DFT results

compound	symmetry	case	theory	remark	specific surface energy [J/m^2]
(100)-oriented LiAs surface	No. 14	thickness t = 10.2 Å	LDA	-	0.3
(100)-oriented SrAgVTe3 surface	No. 11	thickness t = 7.6 Å	PBEsol+SOC	doubtful: it includes the strain energy of another functional's geometry	0.5
(001)-oriented BaPdGe surface	No. 198	thickness t = 10.1 Å	WC	doubtful: it includes the strain energy of another functional's geometry	1.0
NbAs2	C2/m	(100) surface, 8.1 Å film	SCAN	doubtful: it includes the strain energy of another functional's geometry	1.5